Computed values

Sr2AgAl4Si3 (P-4m2) | r²SCAN | ε2^inter(3 eV) 17 | ε2^inter(5 eV) 6.1
NbAtCl3 (Immm) | HSE06 | theoretical direct band gap 1.98 eV | theoretical band gap with SOC 1.89 eV | theoretical spin-orbit-corrected direct band-gap energy 1.92 eV